Simulation summary

Compound  Symmetry  Functional  Result
Ir₃ZnB₂  Pmma  r²SCAN  imaginary dielectric function ε2 (interband only) at 3 eV 14; imaginary dielectric function ε2 (interband only) at 5 eV 9.4
Zr₂Ta  Cm  r²SCAN  imaginary dielectric function ε2 (interband only) at 0.5 eV 134; imaginary dielectric function ε2 (interband only) at 0.75 eV 79; imaginary dielectric function ε2 (interband only) at 1 eV 59; imaginary dielectric function ε2 (interband only) at 1.25 eV 39; imaginary dielectric function ε2 (interband only) at 1.5 eV 24; imaginary dielectric function ε2 (interband only) at 2 eV 16
YZrNi₂P₂  P6₃/mmc  r²SCAN  imaginary dielectric function ε2 (interband only) at 0.5 eV 4.3; imaginary dielectric function ε2 (interband only) at 0.75 eV 21; imaginary dielectric function ε2 (interband only) at 1 eV 27; imaginary dielectric function ε2 (interband only) at 1.25 eV 19; imaginary dielectric function ε2 (interband only) at 1.5 eV 12; imaginary dielectric function ε2 (interband only) at 2 eV 13
WMo₂Te₂Se₂S₂  P3m1  r2SCAN+rVV10  imaginary dielectric function ε2 (interband only) at 3 eV 13; imaginary dielectric function ε2 (interband only) at 5 eV 12
Ag₃In₃Ga₈  Immm  r²SCAN  imaginary dielectric function ε2 (interband only) at 3 eV 9.7; imaginary dielectric function ε2 (interband only) at 5 eV 2.7
MgRhCu  Imma  r²SCAN  imaginary dielectric function ε2 (interband only) at 3 eV 11; imaginary dielectric function ε2 (interband only) at 5 eV 5.2
Ni₄BP  C2/c  r²SCAN  imaginary dielectric function ε2 (interband only) at 3 eV 12; imaginary dielectric function ε2 (interband only) at 5 eV 8.0
Cu5In  C2/m  r²SCAN  imaginary dielectric function ε2 (interband only) at 3 eV 10; imaginary dielectric function ε2 (interband only) at 5 eV 6.1
Y2Mg3In3  Pmmm  r²SCAN  imaginary dielectric function ε2 (interband only) at 0.5 eV 44; imaginary dielectric function ε2 (interband only) at 0.75 eV 31; imaginary dielectric function ε2 (interband only) at 1 eV 24; imaginary dielectric function ε2 (interband only) at 1.25 eV 25; imaginary dielectric function ε2 (interband only) at 1.5 eV 26; imaginary dielectric function ε2 (interband only) at 2 eV 24
Zr₃Al₅  I4/mmm  r²SCAN  imaginary dielectric function ε2 (interband only) at 3 eV 17; imaginary dielectric function ε2 (interband only) at 5 eV 13
YbAg₂  Imma  r²SCAN  imaginary dielectric function ε2 (interband only) at 0.5 eV 125; imaginary dielectric function ε2 (interband only) at 0.75 eV 62; imaginary dielectric function ε2 (interband only) at 1 eV 34; imaginary dielectric function ε2 (interband only) at 1.25 eV 25; imaginary dielectric function ε2 (interband only) at 1.5 eV 18; imaginary dielectric function ε2 (interband only) at 2 eV 15
Pd₃GeAs  Pmc2₁  r²SCAN  imaginary dielectric function ε2 (interband only) at 3 eV 14; imaginary dielectric function ε2 (interband only) at 5 eV 6.5
SrPt3Al2  P6/mmm  r²SCAN  imaginary dielectric function ε2 (interband only) at 0.5 eV 51; imaginary dielectric function ε2 (interband only) at 0.75 eV 69; imaginary dielectric function ε2 (interband only) at 1 eV 31; imaginary dielectric function ε2 (interband only) at 1.25 eV 22; imaginary dielectric function ε2 (interband only) at 1.5 eV 18; imaginary dielectric function ε2 (interband only) at 2 eV 10
Sr₂CuRhO₆  I4/m  r²SCAN  imaginary dielectric function ε2 (interband only) at 3 eV 4.4; imaginary dielectric function ε2 (interband only) at 5 eV 2.1
La4Sb2PN2  C2/m  r2SCAN+rVV10  imaginary dielectric function ε2 (interband only) at 0.5 eV 3.9; imaginary dielectric function ε2 (interband only) at 0.75 eV 2.5; imaginary dielectric function ε2 (interband only) at 1 eV 3.4; imaginary dielectric function ε2 (interband only) at 1.25 eV 4.6; imaginary dielectric function ε2 (interband only) at 1.5 eV 4.3; imaginary dielectric function ε2 (interband only) at 2 eV 3.6
Nb₄ZnB  P4/mcc  r²SCAN  imaginary dielectric function ε2 (interband only) at 3 eV 16; imaginary dielectric function ε2 (interband only) at 5 eV 12
Sr2Pt8Ge  Amm2  r²SCAN  imaginary dielectric function ε2 (interband only) at 3 eV 12; imaginary dielectric function ε2 (interband only) at 5 eV 5.3
NiRuCuGe  F4̄3m  r²SCAN  imaginary dielectric function ε2 (interband only) at 0.5 eV 29; imaginary dielectric function ε2 (interband only) at 0.75 eV 43; imaginary dielectric function ε2 (interband only) at 1 eV 32; imaginary dielectric function ε2 (interband only) at 1.25 eV 25; imaginary dielectric function ε2 (interband only) at 1.5 eV 28; imaginary dielectric function ε2 (interband only) at 2 eV 16
Nb₂Ru₃Pd₃  Pmmm  r²SCAN  imaginary dielectric function ε2 (interband only) at 3 eV 28; imaginary dielectric function ε2 (interband only) at 5 eV 8.5
Pt3AuB  C2/m  r²SCAN  imaginary dielectric function ε2 (interband only) at 0.5 eV 79; imaginary dielectric function ε2 (interband only) at 0.75 eV 50; imaginary dielectric function ε2 (interband only) at 1 eV 41; imaginary dielectric function ε2 (interband only) at 1.25 eV 26; imaginary dielectric function ε2 (interband only) at 1.5 eV 20; imaginary dielectric function ε2 (interband only) at 2 eV 15
Mg₃Ir₂In₃  P6̄2m  r²SCAN  imaginary dielectric function ε2 (interband only) at 0.5 eV 53; imaginary dielectric function ε2 (interband only) at 0.75 eV 65; imaginary dielectric function ε2 (interband only) at 1 eV 46; imaginary dielectric function ε2 (interband only) at 1.25 eV 52; imaginary dielectric function ε2 (interband only) at 1.5 eV 36; imaginary dielectric function ε2 (interband only) at 2 eV 14
TiTa₃  P4/mmm  r²SCAN  imaginary dielectric function ε2 (interband only) at 0.5 eV 130; imaginary dielectric function ε2 (interband only) at 0.75 eV 58; imaginary dielectric function ε2 (interband only) at 1 eV 30; imaginary dielectric function ε2 (interband only) at 1.25 eV 17; imaginary dielectric function ε2 (interband only) at 1.5 eV 12; imaginary dielectric function ε2 (interband only) at 2 eV 6.8
Ta₂Nb₂In  C2/m  r²SCAN  imaginary dielectric function ε2 (interband only) at 0.5 eV 83; imaginary dielectric function ε2 (interband only) at 0.75 eV 62; imaginary dielectric function ε2 (interband only) at 1 eV 49; imaginary dielectric function ε2 (interband only) at 1.25 eV 36; imaginary dielectric function ε2 (interband only) at 1.5 eV 30; imaginary dielectric function ε2 (interband only) at 2 eV 26
Mg₅AgZn₂  I4/mcm  r²SCAN  imaginary dielectric function ε2 (interband only) at 3 eV 4.3; imaginary dielectric function ε2 (interband only) at 5 eV 1.0
Ca₅Pb₃  P6₃/mcm  r²SCAN  imaginary dielectric function ε2 (interband only) at 3 eV 9.9; imaginary dielectric function ε2 (interband only) at 5 eV 6.1
Sc2ZrPdCu2Al3  Amm2  r²SCAN  imaginary dielectric function ε2 (interband only) at 3 eV 11; imaginary dielectric function ε2 (interband only) at 5 eV 10
TaNiPt  Ama2  r²SCAN  imaginary dielectric function ε2 (interband only) at 3 eV 30; imaginary dielectric function ε2 (interband only) at 5 eV 13
HoNi₄Cd  F4̄3m  r²SCAN  imaginary dielectric function ε2 (interband only) at 3 eV 9.6; imaginary dielectric function ε2 (interband only) at 5 eV 7.6
Pt₂CuZn₄  P2₁/c  r²SCAN  imaginary dielectric function ε2 (interband only) at 0.5 eV 54; imaginary dielectric function ε2 (interband only) at 0.75 eV 36; imaginary dielectric function ε2 (interband only) at 1 eV 22; imaginary dielectric function ε2 (interband only) at 1.25 eV 26; imaginary dielectric function ε2 (interband only) at 1.5 eV 21; imaginary dielectric function ε2 (interband only) at 2 eV 13
La₂Ir₂Pt₂P₃  I4̄m2  r²SCAN  imaginary dielectric function ε2 (interband only) at 3 eV 14; imaginary dielectric function ε2 (interband only) at 5 eV 11
Y2Ni3CuGe4  P-4m2  r²SCAN  imaginary dielectric function ε2 (interband only) at 0.5 eV 50; imaginary dielectric function ε2 (interband only) at 0.75 eV 36; imaginary dielectric function ε2 (interband only) at 1 eV 29; imaginary dielectric function ε2 (interband only) at 1.25 eV 18; imaginary dielectric function ε2 (interband only) at 1.5 eV 15; imaginary dielectric function ε2 (interband only) at 2 eV 9.7
HoGa₃  P6₃/mmc  r²SCAN  imaginary dielectric function ε2 (interband only) at 3 eV 14; imaginary dielectric function ε2 (interband only) at 5 eV 7.0